{"formula": "tetragonal BaCaSbF", "sg": "No. 129", "xc": "GGA-PBEsol", "lowest optical phonon at the zone centre (negative if imaginary) [cm⁻¹]": 45.85}
{"formula": "monoclinic BaCaFe", "sg": "No. 11", "xc": "r²SCAN", "lowest optical phonon at the zone centre (negative if imaginary) [cm⁻¹]": 46.48}
{"formula": "monoclinic Al5Sb2As3", "sg": "No. 8", "xc": "WC", "remark": "doubtful: it includes the strain energy of another functional's geometry", "formation energy [eV per atom]": -0.32}
{"formula": "ScRuGa", "sg": "Imma", "xc": "HSE", "theoretical band gap [eV]": 0.00}
{"formula": "Hf2MnIr", "sg": "I4/mmm", "xc": "r²SCAN", "density of states within about 0.4 eV of the Fermi level [states/eV per atom]": 0.230}
{"formula": "orthorhombic LaPd4Cu", "sg": "No. 65", "xc": "PET-OMat-S (machine-learned potential)", "remark": "without LO-TO splitting", "highest zone-center phonon frequency [cm⁻¹]": 250}
{"formula": "tetragonal CuAgCoBr4", "sg": "No. 82", "case": "+3% uniaxial strain along [110], other dimensions held", "xc": "LDA+U", "net magnetic moment [μB per atom]": 0.43}
{"formula": "TiTaSi2", "sg": "P2/m", "case": "on the lattice of TiTaAl2", "xc": "r²SCAN", "density of states within about 0.2 eV of the Fermi level [states/eV per atom]": 0.765, "mean Fermi velocity [10⁵ m/s]": 4.345}
{"formula": "trigonal Mg3N2", "sg": "No. 164", "experiment": "Mg3N2 (anti-bixbyite, Ia-3): band gap 2.8 eV", "xc": "HSE", "theoretical smallest direct gap [eV]": 2.833}
{"formula": "trigonal Pb5Ge4Si3", "sg": "No. 156", "xc": "HSE", "density of states within about 0.4 eV of the Fermi level [states/eV per atom]": 0.225}
{"formula": "tetragonal VFePt2", "sg": "No. 123", "xc": "GGA-PBEsol", "remark": "doubtful", "longitudinal speed of sound in a polycrystal [km/s]": 5.279, "transverse speed of sound in a polycrystal [km/s]": 3.055, "elastic Debye temperature [K]": 423.6}
{"formula": "Cu2GeS2Te", "sg": "Imm2", "case": "+2% uniaxial strain along [010]", "xc": "r²SCAN", "volume [Å³ per atom]": 21.1}
{"formula": "tetragonal Sr2IrH5", "sg": "No. 107", "xc": "SOGGA", "bulk modulus [GPa]": 47}
{"formula": "monoclinic SbTe5", "sg": "No. 10", "xc": "PET-OMAD-S (machine-learned potential)", "remark": "without LO-TO splitting", "highest zone-center phonon frequency [cm⁻¹]": 139}
{"formula": "tetragonal Rb2Cd2F4BrCl", "sg": "No. 107", "xc": "r²SCAN", "mean electronic relative permittivity": 2.441, "long-wavelength refractive index (mean over directions)": 1.562, "birefringence (extraordinary less ordinary index)": 0.054}
{"formula": "rhombohedral Y6BiO12", "sg": "No. 148", "case": "-1.6% uniaxial strain along [0001]", "xc": "GGA-PBEsol", "remark": "without LO-TO splitting", "highest zone-center phonon frequency [cm⁻¹]": 625}